Computed values

* Zn2GeSiSb4 (space group I-42m): HSE density of states N(E) averaged over approximately EF ± 0.2 eV 0.030 states/eV per atom
* Mo2W5 (space group R-3m): GGA-PBEsol density of states N(E) averaged over approximately EF ± 0.2 eV 0.512 states/eV per atom, G_Hill 145.9 GPa, E_Hill 378.2 GPa, elastic modulus C11 499.6 GPa, elastic modulus C12 210.0 GPa, elastic modulus C13 221.2 GPa
* RuNi2Cu (space group P-6m2), (11-20) plane strained biaxially by +1%: r²SCAN (remark: without LO-TO splitting) top zone-centre optical mode 270 cm^-1
* Al7PAs4Sb2 (space group R3m): r²SCAN crystallographic density Dx 3.723 g/cm³, average nearest-neighbour interatomic distance 2.470 Å, lattice parameter along the a axis 4.093 Å, average nearest-neighbor distance at the 4-coordinate Al site 2.511 Å
* V (space group Im-3m): r²SCAN density of states N(E) averaged over approximately EF ± 0.4 eV 1.611 states/eV per atom, free-carrier plasma energy averaged over all directions 8.210 eV, (ρλ)_avg over directions 3.528 10⁻¹⁶ Ω m²; vs experimental value: plasma energy = 4.92 eV (from infrared Drude fit, optical)
* BaO3 (space group Aea2): HSE volume 17.0 Å^3/atom
* HfZr3Pt2N2 (space group P3m1): r²SCAN volume 15.7 Å^3/atom
* Hg5S3Te2 (space group I-4m2), in the unit cell of Cd5S3Te2: r²SCAN average nearest-neighbour interatomic distance 2.643 Å, average nearest-neighbor distance at the 4-coordinate Hg site 2.665 Å